Computed values

Calculations on the aqueous oxidation of the Si-Ge bond of SiH(GeH3)(OH)-GeH3 (a cluster model of SiGe) by H2O2 with HCl (3 further explicit waters, etchant at 1 mol/L, its parts already together, multistep oxidation) with LC-ωPBE-D3(BJ)/SMD//B3LYP-D4 (remark: this method missed its lab check) yield a Gibbs energy of the reactant complex relative to the separated reactants (25 °C) of 16.0 kJ/mol, a Gibbs energy of the first transition state relative to the separated reactants (Si-O forms and H transfer, 25 °C) of 41.2 kJ/mol, a Gibbs energy of the intermediate relative to the separated reactants (adduct, 25 °C) of 39.8 kJ/mol, a Gibbs energy of the second transition state relative to the separated reactants (Ge-O forms, Si-Ge breaks, O-O breaks and H transfer, 25 °C) of 111.6 kJ/mol and a Gibbs energy of the product complex relative to the separated reactants (25 °C) of -445.3 kJ/mol.